First-principles data

formula  space group  theory  result
cubic La2AgZn6  Fm-3m, no. 225  r2SCAN meta-GGA  imaginary part of the dielectric constant due to interband transitions at 0.5 eV 78; imaginary part of the dielectric constant due to interband transitions at 0.75 eV 53; imaginary part of the dielectric constant due to interband transitions at 1 eV 46; imaginary part of the dielectric constant due to interband transitions at 1.25 eV 36; imaginary part of the dielectric constant due to interband transitions at 1.5 eV 27; imaginary part of the dielectric constant due to interband transitions at 2 eV 18
U3Au3Sn4  I-43d  r2SCAN meta-GGA  dNN(Au–Sn) 2.81 Å; dNN(U–Au) 3.06 Å